1. Li₃ClI₂ in Imm2, no. 44, bromine substituting for iodine, 1 out of 10: PBE0 computed widest gap near the Fermi level 5.882 eV, computed gap between filled and empty levels 5.882 eV
2. Ir₄Sb₄SeS₃ in R3, no. 146: PET-OMAD-S (machine-learned potential) volume 19 Å³ per atom
3. Co5Ni4CuAg2 in Cm: MACE-MPA-0 (machine-learned potential) formation energy 0.2 eV per atom
4. (110) chalcopyrite AgInSe₂ surface in I4̄2d, no. 122, 4.3 Å slab: PET-OMat-S+D3(BJ) (machine-learned potential) surface energy 0.4 J/m²
5. Y₄As₃Sb in Cmmm, no. 65, neutral yttrium-site vacancy (next to 5 As and 1 Sb), 32-atom host supercell, chemical potentials taken from the elemental phases: PET-OMAD-S (machine-learned potential) formation energy 5.6 eV
6. GeSi₇C₂ in R3m, no. 160: HSE06 hybrid DFT density of states within about 0.4 eV of the Fermi level 0.037 states/eV per atom
7. (100) HfZrTa₂Si₂ surface in I4mm, no. 107, 9.5 Å slab: PET-OMat-S (machine-learned potential) surface energy 2.3 J/m²
8. Mg2Zn3Se2Te3 in R3m: DFT (PBEsol) electron effective mass 0.12 electron masses